First-principles data

[DFT (r2SCAN)] Ti2AlN (P63/mmc), Sc migration by the vacancy mechanism, on Al's site, paired with a vacancy of Al (remark: not checked against measurements; an upper bound; activation energies built on it missed their lab check): migration barrier (within the (001) plane) = 0.83 eV, top of the highest hop in which the guest moves (above the lowest guest-vacancy pair) = 0.45 eV
[PBEsol on r2SCAN geometries] vanadium nitride (VN) (P-6m2, No. 187), interstitial Ge diffusion (remark: not checked against measurements): migration barrier (in all three dimensions) = 1.59 eV, solution energy at the highest saddle (against bulk Ge) = 13.33 eV, energy of the true interstitial above the lowest form, where it takes a host atom's site = 0.23 eV, migration barrier as a true interstitial, never resting on a host atom's site = 1.36 eV
[DFT (r2SCAN)] rhodium aluminide (RhAl) (Pm-3m, No. 221), Os diffusion by exchange with a vacancy, Rh-site substitutional–vacancy pair, vacancy also on the Rh site (remark: not checked against measurements; activation energies built on it missed their lab check): migration barrier (in all three dimensions) = 4.81 eV, top of the highest hop in which the guest moves (above the lowest guest-vacancy pair) = 4.81 eV
[PBEsol on r2SCAN geometries] rhodium silicide (RhSi) (Pnma, No. 62), Cr diffusion by exchange with a vacancy, replacing rhodium, paired with a rhodium vacancy, b the shortest and c the longest axis (remark: not checked against measurements; an upper bound; activation energies built on it missed their lab check): migration barrier (along [010]) = 2.93 eV, upper bound on the migration barrier (within the (001) plane) = 3.06 eV, upper bound on the migration barrier (in all three dimensions) = 3.63 eV, top of the highest hop in which the guest moves (above the lowest guest-vacancy pair) = 2.30 eV
[DFT-PBEsol] alpha-calcium fluoride, interstitial B diffusion, path: the lowest for long-range travel, charge -1 (remark: not checked against measurements): migration barrier = 1.13 eV
[PBEsol on r2SCAN geometries] zirconium (Zr) (P6_3/mmc, No. 194), interstitial Pd diffusion (remark: not checked against measurements; activation energies built on it missed their lab check): migration barrier (in all three dimensions) = 0.18 eV
[RPBE on r2SCAN geometries] Ni2Si (Pnma), In migration by the interstitial mechanism, axes b < a < c (remark: not checked against measurements): migration barrier (along [010]) = 1.58 eV, migration barrier (in all three dimensions) = 1.75 eV, solution energy at the highest saddle (against bulk In) = 6.31 eV
[DD-r2SCAN] theta-alumina, interstitial Ta diffusion, path: the lowest for long-range travel along one line, charge +2 (remark: not checked against measurements): migration barrier = 1.70 eV